Calculated properties

## cubic ordered LuSe$_{0.25}$S$_{0.75}$ (Pm-3m)
r2SCAN results
bulk modulus: 106 GPa

## triclinic ordered CuInTe$_{0.25}$Se$_{0.75}$S (P1)
B3LYP+SOC results
remark: doubtful: the k-mesh, or the interpolation on it, may be too coarse
energy of mixing from CuInSeS and CuInTeS in the P1 structure: 7.524 meV/atom

## hexagonal Mn$_3$Al$_9$Si (P6$_3$/mmc), gallium-for-aluminum substitution (13-fold site), site fraction 1/18
SOGGA11 results
remark: doubtful
substitution energy: 0.3 eV

## zinc-blende BeTe, bromine-for-tellurium substitution, site fraction 1/27
PBEsol results
theoretical widest gap near the Fermi level: 1.711 eV
theoretical gap between filled and empty levels: 0.000 eV
experimental value: undoped BeTe (F-43m): band gap = 2.8 eV (indirect)

## orthorhombic ordered ZrSn$_{0.5}$Ge$_{0.5}$ (Pmc2$_1$)
PBEsol results
density of states within about 0.4 eV of the Fermi level: 0.351 states/eV per atom

## orthorhombic PtCo$_4$Ni$_3$ (Pmm2)
PBEsol+DMFT results
largest lasting moment of a d shell in the paramagnet: 1.251 μB
largest instantaneous moment of a d shell: 1.750 μB
mass enhancement of the quasiparticles: 2.728

## Au2Zn3 (Fdd2), (100) surface, 9.2 Å film
PBEsol results
work function: 4.8 eV

## orthorhombic Pd$_8$Zn$_2$As (Immm), neutral antisite zinc on the palladium sublattice (next to 8 Pd and 4 Zn), 33-atom cell, chemical potentials of the pure elements
PET-MAD-S 1.6 (machine-learned potential) results
defect formation energy: -0.8 eV

## orthorhombic UWC$_2$ (100) (Pnma), 11.2 Å thick
r2SCAN results
mean distance to the nearest neighbour: 2.141 Å
distance between the film's outermost nuclei: 10.10 Å
shortest distance between two atoms: 1.965 Å

## Ca4SnTe5 (I4/mmm)
r2SCAN results
lattice constant a: 4.517 Å
lattice constant c: 32.04 Å

## Pt6Ag5 (C2/m), (100) surface, 22.1 Å film
r2SCAN results
mean distance to the nearest neighbour: 2.740 Å
distance between the film's outermost nuclei: 21.16 Å
shortest distance between two atoms: 2.658 Å

## monoclinic ordered Ge$_{0.75}$Si$_{0.25}$ (100) (P2$_1$/m), slab thickness 13.7 Å, H-passivated
LDA results
remark: doubtful: it includes the strain energy of another functional's geometry
surface energy relative to the bulk and H2 molecules: 0.282 J/m²